Computed values

HSE run on SrCa₄Mg(110) (space group P4/mmm), 8.5 Å thick film finished: computed band gap = 0.0 eV
BEEF-vdW run on Ag₂Al(100) (space group C2/c), 7.1 Å thick film finished: computed band gap = 0.0 eV
GGA-PBEsol run on Nb2Cu (space group I4/mcm), (100) surface, 12.5 Å film finished: surface energy = 2.5 J/m²
HSE run on Y₂IrNi(100) (space group P2₁/m), 5.2 Å thick film finished: density of states within about 0.2 eV of the Fermi level = 0.500 states/eV per atom
LDA run on Zr₃AlS (space group Cmcm), Pb on the Zr site (15-fold site), 1 out of 18 finished: density of states within about 0.4 eV of the Fermi level = 0.644 states/eV per atom
r²SCAN run on Ti₂Ge (space group P4/nmm), neutral Ti interstitial, in the titanium-rich limit, using a cell of 24 atoms finished: formation energy = 3.3 eV
HSE run on PtPbAsO₆ (space group P312) finished: density of states within about 0.4 eV of the Fermi level = 0.229 states/eV per atom
LDA run on Sr₂MgAu(110) (space group P4/mmm), 13.4 Å thick film (remark: doubtful) finished: density of states within about 0.2 eV of the Fermi level = 0.884 states/eV per atom
r²SCAN run on Mg₃GaSn₄ (space group Pmmm), neutral interstitial H atom, calculated in a cell of 32 atoms finished: largest shift of a host atom = 0.305 Å
LDA run on V₂Sn(110) (space group I4/mmm), 11.4 Å thick film finished: work function = 4.5 eV
GAM run on Cd₂Ge₂P₃As (space group C2) finished: hole mass (harmonic mean over directions) = 0.147 m_e
r²SCAN run on Mn₅PtNi₆ (space group Pmmm), neutral vacancy on the Ni sublattice (next to 6 Mn, 4 Ni and 2 Pt), calculated in a cell of 24 atoms (remark: doubtful: it relaxed to a cell whose proportions differ from the given one's by over 8%) finished: density of states within about 0.4 eV of the Fermi level = 0.508 states/eV per atom, spin polarisation near the Fermi level = -39.56 %, net spin moment of the cell = 46.93 μB, largest spin moment on one atom = 3.875 μB
r²SCAN+rVV10 run on Sn4PtSe10 (space group P-3m1) finished: lattice constant a = 3.803 Å, lattice constant c = 30.23 Å
optB88-vdW run on Ca₄GeTe₃Se₂ (space group P1) (remark: doubtful: it includes the strain energy of another functional's geometry) finished: energy of mixing from Ca4GeSe5 and Ca4GeTe5 in the I4 structure = 26.11 meV/atom
M06-SX run on GaAl₃PAs₃ (space group Amm2), In on the Al site (next to 4 As), 1 out of 18 finished: computed widest gap near the Fermi level = 2.131 eV, computed gap between filled and empty levels = 2.131 eV
HSE run on NaO (space group P6₃/mmc), neutral interstitial He atom, in the oxygen-rich limit, using a cell of 32 atoms (remark: doubtful: it includes the strain energy of another functional's geometry) finished: formation energy = 0.8 eV